Simulation summary

With r2SCAN meta-GGA, we obtain for a (10-11)-oriented NiCr3(SO4)6 surface (space group R3) (terminated by O (out of SO) over O, S (out of SO) and O and, on the other side, terminated by O (out of SO) over Ni, S (out of SO) and 2 O) a surface energy γ̄ (mean of top and bottom surfaces) of 0.96 J/m2 and a mean direction-averaged surface stress (tensile positive) of -0.1 N/m.
Calculations on a (111)-oriented B2 NiAl surface (space group Pm-3m) (terminated by Al over Ni and, on the other side, terminated by Ni over Al) with r2SCAN meta-GGA yield a surface energy γ̄ (mean of top and bottom surfaces) of 2.25 J/m2 and a mean direction-averaged surface stress (tensile positive) of 2.3 N/m.